We ran TPSS on CdZnO2 [Cmmm] (remark: doubtful: it includes the strain energy of another functional's geometry) and found that its formation energy is -1.17 eV/atom.